A Ga atom (bonded to 4 O; 3.85 Å from the defect) at an O vacancy holding one H (charge +1; as H on metal; the missing O was bonded to 1 In, 1 Ga and 1 Zn; nearest metals Zn at 1.9 Å, In at 2.2 Å, Zn at 2.7 Å, Ga at 2.9 Å and In at 3.2 Å) in amorphous InGaZnO4 with a low mass density of 5.24 g cm⁻³ was studied in HSE06 on r2SCAN geometries (remark: such values missed their lab check; a learned potential made the glass; the sign means little, as η is near 1), where its ⁷¹Ga quadrupolar coupling constant C_Q equals 17.8 MHz.